| formula | space group | functional | result |
|---|---|---|---|
| ZnCr5S8 | I-4m2 | r2SCAN shifted to the HSE06 gap | long-wavelength limit of the optical refractive index n_∞ 2.91; high-frequency relative permittivity 8.44; index of refraction at 589 nm 3.24; optical birefringence (λ → ∞) 0.010; optical birefringence at 589 nm 0.228; energy at which direct absorption first reaches 1 per micrometre 1.66 eV |
| NaPuBr6 | R-3 | r2SCAN+rVV10 shifted to the HSE06 gap | long-wavelength limit of the optical refractive index n_∞ 2.23; high-frequency relative permittivity 4.96; index of refraction at 589 nm 2.02; optical birefringence (λ → ∞) 0.029; optical birefringence at 589 nm 0.400; energy at which direct absorption first reaches 1 per micrometre 1.60 eV |
| Cs2ZrP2 | Ibam | r2SCAN+rVV10 shifted to the HSE06 gap | long-wavelength limit of the optical refractive index n_∞ 2.51; high-frequency relative permittivity 6.31; index of refraction at 589 nm 2.52; optical birefringence (λ → ∞) 0.667; optical birefringence at 589 nm 1.190; energy at which direct absorption first reaches 1 per micrometre 1.31 eV |
| FrNaPbF6 | P312 | r2SCAN shifted to the HSE06 gap | long-wavelength limit of the optical refractive index n_∞ 1.44; high-frequency relative permittivity 2.09; index of refraction at 589 nm 1.46; optical birefringence (λ → ∞) 0.002; optical birefringence at 589 nm 0.002; constringence 48 |
| BiTaW2O10 | Amm2 | r2SCAN shifted to the HSE06 gap | long-wavelength limit of the optical refractive index n_∞ 2.37; high-frequency relative permittivity 5.62; index of refraction at 589 nm 2.52; optical birefringence (λ → ∞) 0.256; optical birefringence at 589 nm 0.293; energy at which direct absorption first reaches 1 per micrometre 2.80 eV |
| EuGeBr4 | C2 | r2SCAN+rVV10 shifted to the HSE06 gap | long-wavelength limit of the optical refractive index n_∞ 1.96; high-frequency relative permittivity 3.82; index of refraction at 589 nm 2.02; optical birefringence (λ → ∞) 0.088; optical birefringence at 589 nm 0.113; energy at which direct absorption first reaches 1 per micrometre 2.71 eV |
| TlIn2NpO8 | Cmmm | r2SCAN shifted to the HSE06 gap + spin-orbit coupling | long-wavelength limit of the optical refractive index n_∞ 2.22; high-frequency relative permittivity 4.92; index of refraction at 589 nm 2.34; optical birefringence (λ → ∞) 0.181; optical birefringence at 589 nm 0.220; energy at which direct absorption first reaches 1 per micrometre 2.50 eV |
| Mg3MnS4 | P-43m | r2SCAN shifted to the HSE06 gap | long-wavelength limit of the optical refractive index n_∞ 2.00; high-frequency relative permittivity 4.00; index of refraction at 589 nm 2.06; constringence 24; energy at which direct absorption first reaches 1 per micrometre 4.22 eV; theoretical offset of the absorption onset above the band gap 0.27 eV |
| CsRbSnCl4 | I4mm | r2SCAN+rVV10 shifted to the HSE06 gap | long-wavelength limit of the optical refractive index n_∞ 1.92; high-frequency relative permittivity 3.70; index of refraction at 589 nm 2.47; optical birefringence (λ → ∞) 0.193; optical birefringence at 589 nm 0.871; energy at which direct absorption first reaches 1 per micrometre 2.07 eV |
| Ba2CuTeO6 | I4/mmm | r2SCAN shifted to the HSE06 gap | long-wavelength limit of the optical refractive index n_∞ 2.09; high-frequency relative permittivity 4.37; index of refraction at 589 nm 2.19; optical birefringence (λ → ∞) 0.134; optical birefringence at 589 nm 0.181; constringence 12 |
| SrMg2F6 | P-31m | r2SCAN shifted to the HSE06 gap | long-wavelength limit of the optical refractive index n_∞ 1.38; high-frequency relative permittivity 1.91; index of refraction at 589 nm 1.39; optical birefringence (λ → ∞) 0.000; optical birefringence at 589 nm 0.000; constringence 120 |
| C10H10N2O6 | P2_1/c | r2SCAN+rVV10 shifted to the HSE06 gap | long-wavelength limit of the optical refractive index n_∞ 1.82; high-frequency relative permittivity 3.31; index of refraction at 589 nm 1.91; optical birefringence (λ → ∞) 0.589; optical birefringence at 589 nm 0.729; energy at which direct absorption first reaches 1 per micrometre 2.75 eV |
| Fr3La(AsO4)2 | P-3m1 | r2SCAN shifted to the HSE06 gap | long-wavelength limit of the optical refractive index n_∞ 1.74; high-frequency relative permittivity 3.04; index of refraction at 589 nm 1.77; optical birefringence (λ → ∞) 0.012; optical birefringence at 589 nm 0.013; constringence 50 |
| Na3NbF7 | Cm | r2SCAN shifted to the HSE06 gap | long-wavelength limit of the optical refractive index n_∞ 1.44; high-frequency relative permittivity 2.08; index of refraction at 589 nm 1.46; optical birefringence (λ → ∞) 0.015; optical birefringence at 589 nm 0.026; energy at which direct absorption first reaches 1 per micrometre 2.30 eV |
| Na2BaSr2Sn2 | R-3m | r2SCAN shifted to the HSE06 gap | long-wavelength limit of the optical refractive index n_∞ 3.64; high-frequency relative permittivity 13.2; index of refraction at 589 nm 3.41; optical birefringence (λ → ∞) 0.085; optical birefringence at 589 nm 1.067; energy at which direct absorption first reaches 1 per micrometre 1.04 eV |
| HgInVCl6 | C2 | r2SCAN+U+rVV10 shifted to the HSE06 gap | long-wavelength limit of the optical refractive index n_∞ 1.90; high-frequency relative permittivity 3.61; index of refraction at 589 nm 1.86; optical birefringence (λ → ∞) 0.113; optical birefringence at 589 nm 0.075; energy at which direct absorption first reaches 1 per micrometre 1.38 eV |